- Mg<sub>4</sub>ZnIn<sub>5</sub> [P4/mmm]: r²SCAN (remark: doubtful) density of states within about 0.2 eV of the Fermi level 0.334 states/eV per atom
- BaMg<sub>3</sub>La<sub>2</sub> [P4/mmm], (110) facet, 11.3 Å film: BEEF-vdW density of states within about 0.2 eV of the Fermi level 1.245 states/eV per atom
- Fe<sub>2</sub>Ge, slab model of the (10-10) surface, about 11 Å thick, with Pt for the outermost Fe: HSE12s density of states within about 0.2 eV of the Fermi level 0.242 states/eV per atom, spin polarisation near the Fermi level -3.03 %, largest spin moment on one atom 3.313 μB
- Ba<sub>4</sub>Au<sub>3</sub> [R-3m], (0001) facet, 9.1 Å film: HSE density of states within about 0.2 eV of the Fermi level 1.005 states/eV per atom